Simulation summary

| formula | system | functional | remark | ionization energy of occupied level 19, counted from the highest, degenerate levels grouped [eV] |
|---|---|---|---|---|
| gaseous MoCp(OH)2 | name: (cyclopentadienyl)dihydroxomolybdenum | G0W0@ωB97X-D3(BJ)//ωB97X-D3(BJ) | not checked against measurements; a ground state's spin is unsure | 29.5 |